## ceria (space group P4₂/mnm)
PBEsol results
theoretical band gap: 2.09 eV
experiment: CeO2 (Fm-3m): band gap = 3.19 eV

## ZrPtS₂Se₂, sheet, biaxially strained in plane by +1.5%
GFN1-xTB (tight binding) results
remark: doubtful: this method may have relaxed the cell to another structure than the given one; without LO-TO splitting
highest phonon wavenumber at q = 0 (without LO–TO splitting): 304 cm⁻¹

## Hf₂Zr₃TiN₆ (space group P3m1)
PW91 results
average DOS within approximately ±0.4 eV of the Fermi level: 0.337 states/eV per atom

## boron oxide (space group R3̄c), +3% biaxial strain parallel to (0001), zero out-of-plane strain
rev-vdW-DF2 results
average electron effective mass: 0.62 mₑ

## Zr₂MoN₃ (space group P3̄m1)
PBE results
volume: 11.4 Å³ per atom

## Mg₂ZnCl₆ (space group C2/m)
MACE-MPA-0+D3(BJ) (machine-learned potential) results
bulk modulus B: 31 GPa

## Fe₃C₂ (space group I4/mmm)
MACE-MPA-0 (machine-learned potential) results
volume: 9.1 Å³ per atom

## CdHgSSe (space group R3m)
HSE06 results
theoretical band gap: 0.79 eV